Calculations on Mn substituting for Si in orthorhombic SiSe2 (Ibam) (1 in 12) with r2SCAN+rVV10 yield a M$_{tot}$ per cell of 3 Bohr magnetons and a max. atomic spin moment m$_{s}$ of 3.283 Bohr magnetons.

Calculations on Ge substituting for As (site 3 of 6) in GaAl3B2As6 (P3m1) (1 in 24) with DSH (remark: doubtful) yield a M$_{tot}$ per cell of 0.000 Bohr magnetons and a max. atomic spin moment m$_{s}$ of 0.000 Bohr magnetons.

Calculations on the neutral H interstitial in Ti$_{2}$VO$_{6}$ (P4$_{2}$/mnm, #136) (supercell of 36 atoms) with GAM yield a M$_{tot}$ per cell of 5 Bohr magnetons and a max. atomic spin moment m$_{s}$ of 1.160 Bohr magnetons.

Calculations on a Ge dopant on a Sb site (site 2 of 3) in Ga$_{5}$Al$_{2}$P$_{4}$Sb$_{3}$ (Cm, #8) (1 out of 9) with DFT-HSE06 (remark: doubtful) yield a M$_{tot}$ per cell of 0.000 Bohr magnetons and a max. atomic spin moment m$_{s}$ of 0.000 Bohr magnetons.

Calculations on a Cu dopant on a Zn site (site 2 of 7) in MgZn$_{7}$S$_{4}$Se$_{4}$ (P1, #1) (1 out of 14) with r2SCAN+D3(BJ)-ATM (remark: doubtful) yield a M$_{tot}$ per cell of 0.282 Bohr magnetons and a max. atomic spin moment m$_{s}$ of 0.104 Bohr magnetons.

Calculations on a Zn dopant on a Cu site in CoCuAl (F$\bar{4}$3m, #216) (1 out of 8) with DFT (LDA) (remark: doubtful) yield a M$_{tot}$ per cell of 0.000 Bohr magnetons.

With DFT-PBEsol, we obtain for a Co dopant on an Al site in Mg$_{3}$GaAlN$_{4}$ (Cc, #9) (1 out of 4) a M$_{tot}$ per cell of 4 Bohr magnetons and a max. atomic spin moment m$_{s}$ of 2.386 Bohr magnetons.

With DFT-PBEsol, we obtain for a Sb dopant on a Sn site in tetragonal perovskite SnTiO$_{3}$ (1 out of 8) (remark: doubtful) a M$_{tot}$ per cell of 0.107 Bohr magnetons and a max. atomic spin moment m$_{s}$ of 0.011 Bohr magnetons.

Calculations on a Ni dopant on an Al site in chalcopyrite copper aluminium disulphide (1 out of 8) with PBEsol+U yield a M$_{tot}$ per cell of 3.003 Bohr magnetons and a max. atomic spin moment m$_{s}$ of 1.436 Bohr magnetons.

With HLE16, we obtain for Sb substituting for P in BaFe2P2O8 (R-3) (1 in 8) a M$_{tot}$ per cell of 32 Bohr magnetons and a max. atomic spin moment m$_{s}$ of 3.666 Bohr magnetons.

Calculations on a W dopant on a Si site in akimotoite (magnesium metasilicate) (R$\bar{3}$, #148) (1 out of 8) with HLE16 yield a M$_{tot}$ per cell of 2 Bohr magnetons and a max. atomic spin moment m$_{s}$ of 1.808 Bohr magnetons.

With WC, we obtain for Sn substituting for S (site 8 of 8) in ZnS (P3m1) (4.17% Sn) (remark: doubtful) a M$_{tot}$ per cell of 0.117 Bohr magnetons and a max. atomic spin moment m$_{s}$ of 0.054 Bohr magnetons.

With DFT-r2SCAN, we obtain for Fe substituting for Ir in Nb2Ir2GaBi (Fdd2) (1 in 8) a M$_{tot}$ per cell of 1 Bohr magnetons and a max. atomic spin moment m$_{s}$ of 1.574 Bohr magnetons.

Calculations on a Sn dopant on a Ga site in AgGa$_{2}$AsSe$_{2}$ (I$\bar{4}$m2, #119) (1 out of 10) with DFT-r2SCAN yield a M$_{tot}$ per cell of 0.926 Bohr magnetons and a max. atomic spin moment m$_{s}$ of 0.152 Bohr magnetons.

Calculations on a Si dopant on an As site (site 1 of 2) in Al$_{3}$PAs$_{2}$ (P6$_{3}$mc, #186) (1 out of 16) with DFT-HSE06 (remark: doubtful) yield a M$_{tot}$ per cell of 0.000 Bohr magnetons and a max. atomic spin moment m$_{s}$ of 0.000 Bohr magnetons.

Calculations on the neutral Br vacancy in Li$_{2}$ClBr (P$\bar{4}$m2, #115) (supercell of 32 atoms) with WC yield a M$_{tot}$ per cell of 1 Bohr magnetons and a max. atomic spin moment m$_{s}$ of 0.022 Bohr magnetons.